Simulation summary

* short-circuited Pt(001)/PbTiO3(001)/Pt(001) capacitor with a tetragonal P4mm film, 21 cation planes thick, ending in TiO2, fcc Pt strained to fit the film, abrupt single-domain model, planes counted from the interface that the polarization points away from: r²SCAN+rVV10 (remark: not checked against measurements) N(E_F) in cation plane 19 0.024 per eV per cation, N(E_F) in cation plane 20 0.045 per eV per cation, N(E_F) in cation plane 21 0.28 per eV per cation